Calculated properties

Task: estimate the r²SCAN shifted to the HSE06 gap result for Na3Ca2NpS6 (C2/m).
Answer: calculated excess of the optical onset over the energy gap 0.11 eV, direct-transition absorption onset at α = 10 × 10⁴ cm⁻¹ 2.74 eV, optical absorption coefficient for vertical transitions at a wavelength of 589 nm 1.6 per μm and ideal solar cell efficiency for a 0.5 μm thick absorber with direct absorption only 19.8 %

Task: estimate the r²SCAN+U result for Na2MnGa2O6 (C2/m).
Answer: first-neighbor distance r(Mn–O) 1.91 angstrom, first-neighbor distance r(Ga–O) 1.98 angstrom and first-neighbor distance r(Na–O) 2.37 angstrom

Q: What does r²SCAN give for SrMgAgAu2 (I-4m2)?
A: The free-carrier plasma energy without interband screening is 5.34 eV, the smallest principal Drude plasma energy ħω_p is 5.02 eV, the first (lowest) plasmon energy is 7.47 eV, the localised surface plasmon Q factor (−ε_1/ε_2) for 633 nm light is 0.94, the solar absorptance α_s (opaque) is 28 % and the daylight transmission at 10 nm thickness is 37 %.

Q: What does HSE06 give for Cr(NH3)4ICl2 (C2/m)?
A: The calculated E_g^dir is 4.15 eV and the calculated E_g (with SOC) is 3.90 eV.

Q: What does r²SCAN give for K2Cr2US6 (C2/m)?
A: The m_e* is 1.20 m₀.

Q: What does r²SCAN+rVV10 give for NiGeS3 (Amm2)?
A: The calculated bandgap energy is 0.63 eV.

Q: What does r²SCAN give for Sc2RuCuGa4 (Amm2)?
A: The mean net atomic charge of Sc from Bader analysis is 1.57 e, the mean net atomic charge of Ru from Bader analysis is -1.26 e, the mean net atomic charge of Cu from Bader analysis is -0.75 e and the mean net atomic charge of Ga from Bader analysis is -0.28 e.

Q: What does r²SCAN give for Ca2YMg9 (R-3m)?
A: The ρλ product along the least favorable axis is 17.5 ×10⁻¹⁶ Ω m².

Q: What does r²SCAN give for ScCrMn (I212121)?
A: The principal component of the electric field gradient at the scandium site is 1.46 ×10²¹ V/m², the (V_xx − V_yy)/V_zz at the Sc site is 0.75, the Sc quadrupolar coupling constant C_Q (absolute value) is 7.77 MHz, the highest NQR transition frequency for Sc is 1.57 MHz, the principal component of the electric field gradient at the chromium site is -1.72 ×10²¹ V/m² and the (V_xx − V_yy)/V_zz at the Cr site is 0.89.

Q: What does r²SCAN give for Mg3Rh4Ga (R-3m)?
A: The principal component of the electric field gradient at the gallium site is -1.09 ×10²¹ V/m², the (V_xx − V_yy)/V_zz at the Ga site is 0.00, the Ga quadrupolar coupling constant C_Q (absolute value) is 4.51 MHz and the highest NQR transition frequency for Ga is 2.26 MHz.

Task: estimate the r²SCAN+rVV10 result for Pt2CrS6 (C2/m).
Answer: DOS at E_F 0.36 per eV per atom

Q: What does r²SCAN+rVV10 give for La5Bi4As (I4/mmm)?
A: The first-neighbor distance r(La–As) is 3.09 angstrom and the first-neighbor distance r(La–Bi) is 3.24 angstrom.